First-principles data

* interstitial O in amorphous InGaZnO4 (cooling rate of 3 × 10¹² K/s), at a site where it rests at charge 0 as a peroxide ion, with O bonded to Ga at 1.89 Å, Zn at 2.01 Å, Ga at 2.27 Å, and O bonded to Ga at 1.96 Å, Zn at 2.26 Å: HSE06 (remark: a learned potential made the glass; not checked against measurements, and a related check on crystals missed; the RPA puts such levels lower in energy; one site in one model) trap depth Ec − Et (0/-2) 0.98 eV